{"compound": "amorphous InGaZnO₄ cooled from the melt at 3 K/ps", "system": "96 O atoms, defect-free, quenched sample 4", "method": "r2SCAN with semicore states", "remark": "such values missed their lab check; a learned potential made the glass", "mean size of the quadrupole coupling C_Q of ¹⁷O (over all) [MHz]": 3.59, "mean size of the quadrupole coupling C_Q of ¹⁷O (over the 44 bonded to 3 metals) [MHz]": 4.84, "mean size of the quadrupole coupling C_Q of ¹⁷O (over the 51 bonded to 4 metals) [MHz]": 2.53}